DFT results

According to LAK on r²SCAN geometries, an In atom (neighbours O at 2.05, 2.12 and 2.15 Å; nearest metal Zn at 3.04 Å; 3.51 Å from the defect) with the most spin in its sphere at an O vacancy holding one H (charge 0; as H on metal; the missing O was bonded to 1 Ga and 2 Zn; nearest metals Ga at 1.7 Å, Zn at 2.8 Å, Zn at 2.8 Å, In at 3.0 Å and In at 3.6 Å) in underdense amorphous InGaZnO4 of density 4.75 g/cm³ (remark: a learned potential made the glass; this form is never the stable one in HSE06) has a s-channel spin population in the atom's projector augmented-wave sphere of 0.219 electrons, an atomic p spin population (PAW sphere) of 0.106 electrons and a nd↑ − nd↓ in the atom's PAW sphere of -0.012 electrons.
At the DFT-r2SCAN level, a Ga atom (neighbours O at 1.83, 1.84 and 1.90 Å; H at 1.65 Å; nearest metal Ga at 3.04 Å; 1.65 Å from the defect) at an O vacancy holding one H (charge 0; as H on metal; the missing O was bonded to 1 Ga and 3 Zn; nearest metals Zn at 1.7 Å, Zn at 2.0 Å, Zn at 2.1 Å, Ga at 2.2 Å and Zn at 3.3 Å) in gallium zinc oxide (amorphous, 1 Ga per 2 Zn) (remark: a learned potential made the glass; this form is never the stable one in HSE06) shows a s-channel spin population in the atom's projector augmented-wave sphere of 0.030 electrons, an atomic p spin population (PAW sphere) of 0.043 electrons and a nd↑ − nd↓ in the atom's PAW sphere of 0.007 electrons.